Calculated properties

With derived from the RPA on the spins' coupling (on r2SCAN+U's orbitals), we obtain for BaNd2NiO5 in Immm an EFM − E_AFM for the lowest antiparallel configuration (RPA) of 52 meV per magnetic atom.
With derived from the RPA on the spins' coupling (on r2SCAN+U's orbitals), we obtain for Ba2FeUO6 in Fm-3m (remark: too small to rank the orders) an EFM − E_AFM for the lowest antiparallel configuration (RPA) of -5 meV per magnetic atom.